Simulation summary

Calculations on La3Al [Pm-3m] with HSE06 hybrid DFT yield a density of states within about 0.2 eV of the Fermi level of 1.104 states/eV per atom.

With TM, we obtain for La3MgN [P4/mmm] (on the lattice of La3ZnN) a density of states within about 0.2 eV of the Fermi level of 0.802 states/eV per atom.

With MS-PBEl, we obtain for C54 titanium digermanide [Fddd] ((100)-plane biaxial strain: +1%) a density of states within about 0.2 eV of the Fermi level of 0.364 states/eV per atom, an energy relative to the unstrained cell of 2.985 meV/atom and a mean in-plane stress, positive in tension of 2.897 GPa.

Calculations on hexagonal Sc2S [P6_3mc] with r2SCAN+SOC yield a density of states within about 0.2 eV of the Fermi level of 0.901 states/eV per atom.

Calculations on tetragonal Hf4Cr [I4/m] (same cell size and shape as Hf4W) with r2SCAN meta-GGA yield a density of states within about 0.2 eV of the Fermi level of 1.180 states/eV per atom.

With OFR2, we obtain for rhombohedral BaPdZn2 [R-3m] ((0001)-plane biaxial strain: +3.6%) a density of states within about 0.2 eV of the Fermi level of 0.532 states/eV per atom, a mean Fermi velocity of 5.346 10⁵ m/s, an energy relative to the unstrained cell of 26.91 meV/atom and a mean in-plane stress, positive in tension of 4.899 GPa.

Calculations on monoclinic Mo2TiSe6 [C2/m] with rev-vdW-DF2 (remark: doubtful) yield a density of states within about 0.2 eV of the Fermi level of 0.282 states/eV per atom.

Calculations on monoclinic PdNb2S4Se2 [C2/m] (+1% strain applied along the [010] axis) with vdW-DF-cx yield a density of states within about 0.2 eV of the Fermi level of 0.172 states/eV per atom.

With r2SCAN meta-GGA, we obtain for orthorhombic tungsten phosphide (+1% strain applied along the [100] axis) a density of states within about 0.2 eV of the Fermi level of 0.371 states/eV per atom, an energy relative to the unstrained cell of 1.058 meV/atom and a uniaxial stress, positive in tension of 2.326 GPa.

With r2SCAN meta-GGA, we obtain for orthorhombic Ru5Si [Cmmm] a density of states within about 0.2 eV of the Fermi level of 0.984 states/eV per atom.

With rev-vdW-DF2, we obtain for cubic Ru2AlSi [Fm-3m] a density of states within about 0.2 eV of the Fermi level of 0.446 states/eV per atom and a mean Fermi velocity of 5.986 10⁵ m/s.

Calculations on tetragonal SrMgGa2Al [I-4m2] with DFT (PBEsol) yield a density of states within about 0.2 eV of the Fermi level of 0.280 states/eV per atom, a shear modulus (Hill average) of 41.92 GPa, a Young's modulus (Hill average) of 99.68 GPa, an elastic constant C11 of 96.00 GPa, an elastic constant C12 of 34.91 GPa and an elastic constant C13 of 27.81 GPa.

Calculations on tetragonal Mg2TaCu [I4/mmm] with DFT (PBEsol) yield a density of states within about 0.2 eV of the Fermi level of 0.564 states/eV per atom, a shear modulus (Hill average) of 52.65 GPa, a Young's modulus (Hill average) of 132.7 GPa, an elastic constant C11 of 150.6 GPa, an elastic constant C12 of 55.07 GPa and an elastic constant C13 of 73.28 GPa.

Calculations on CoSn-type NiIn with DFT (PBEsol) yield a density of states within about 0.2 eV of the Fermi level of 0.515 states/eV per atom, a Drude plasma energy (mean over directions) of 5.104 eV, a Drude plasma energy (in the basal plane) of 3.009 eV, a Drude plasma energy (along c) of 7.750 eV, a resistivity times mean free path, ρλ (mean over directions) of 12.98 10⁻¹⁶ Ω m² and a resistivity times mean free path, ρλ (in the basal plane) of 30.57 10⁻¹⁶ Ω m².

Calculations on hexagonal zirconium monosulfide [P-62m] with BLYP yield a density of states within about 0.2 eV of the Fermi level of 0.369 states/eV per atom.

Calculations on tetragonal Ba2RuRhSi2 [P-4m2] with AM05+SOC yield a density of states within about 0.2 eV of the Fermi level of 0.676 states/eV per atom.

Calculations on orthorhombic HfPt5 [Cmmm] with AM05 yield a density of states within about 0.2 eV of the Fermi level of 0.739 states/eV per atom.

Calculations on tetragonal Ni2PtCo [P4/mmm] with SCAN yield a density of states within about 0.2 eV of the Fermi level of 0.886 states/eV per atom, a mean Fermi velocity of 3.368 10⁵ m/s, a spin polarisation near the Fermi level of -71.24 % and a largest spin moment on one atom of 2.196 μB.

Calculations on trigonal SnPtS2Te2 [P3m1] ((0001)-plane biaxial strain: +1%) with HSE06+D3(BJ) yield a density of states within about 0.2 eV of the Fermi level of 0.177 states/eV per atom.

With DFT (PBEsol), we obtain for L12 ZrAl3 [Pm-3m] a density of states within about 0.2 eV of the Fermi level of 0.459 states/eV per atom and a mean Fermi velocity of 7.128 10⁵ m/s.

Calculations on VWSe3Te [P3m1] (on the lattice of NbWSe3Te) with rVV10 yield a density of states within about 0.2 eV of the Fermi level of 0.182 states/eV per atom, a spin polarisation near the Fermi level of -56.38 % and a largest spin moment on one atom of 0.895 μB.

With r2SCAN meta-GGA, we obtain for tetragonal Nb5Mo3 [P4/mmm] (under 4.5 GPa) a density of states within about 0.2 eV of the Fermi level of 0.724 states/eV per atom.

Calculations on Mo2W5 [R-3m] (on the lattice of Ti2W5) with HISS yield a density of states within about 0.2 eV of the Fermi level of 0.301 states/eV per atom.

Calculations on orthorhombic TiMo2 [Cmmm] with WC yield a density of states within about 0.2 eV of the Fermi level of 1.118 states/eV per atom.